First-principles data

* gaseous ZnEt2(OH2), name: aquadiethylzinc: ωB97M-V//ωB97X-D3(BJ) change in cation energy upon geometry optimization from the neutral structure -0.68 eV